First-principles data

At the r2SCAN level, interstitial C at the C core of the 90° Shockley partial in CSi (F-43m) (Burgers vector 1/6⟨112⟩, line along ⟨110⟩, glide plane (111), core structure: glide set, with the double-period reconstruction, one defect per 12.3 Å of line) (remark: not checked against measurements) shows a 0/-1 charge-state transition energy at the dislocation core, referenced to the bulk valence band edge of 1.64 eV, a (+2/+1) transition level above the bulk valence band maximum for the defect in bulk material of 0.69 eV and a (+1/0) transition level above the bulk valence band maximum for the defect in bulk material of 1.31 eV. According to r2SCAN, Na substituting for Ga at an a-type threading edge dislocation (TED) in GaN (P6_3mc) (Burgers vector 1/3⟨11-20⟩, line along [0001], glide plane (1-100), core structure: 8 ring, one defect per 10.4 Å of line) (remark: not checked against measurements) has a 0/-1 charge-state transition energy at the dislocation core, referenced to the bulk valence band edge of 0.76 eV, a -1/-2 charge-state transition energy at the dislocation core, referenced to the bulk valence band edge of 1.34 eV, a (+1/0) transition level above the bulk valence band maximum for the defect in bulk material of 0.12 eV, a (0/-1) transition level above the bulk valence band maximum for the defect in bulk material of 0.51 eV and a (-1/-2) transition level above the bulk valence band maximum for the defect in bulk material of 0.82 eV. At the r2SCAN level, Re substituting for Si at the 30° Shockley partial in Si (Fd-3m) (Burgers vector 1/6⟨112⟩, line along ⟨110⟩, glide plane (111), core structure: glide set, with its core atoms paired along the line, one defect per 15.4 Å of line) (remark: not checked against measurements) shows a 0/-1 charge-state transition energy at the dislocation core, referenced to the bulk valence band edge of 0.26 eV and a (0/-1) transition level above the bulk valence band maximum for the defect in bulk material of 0.21 eV.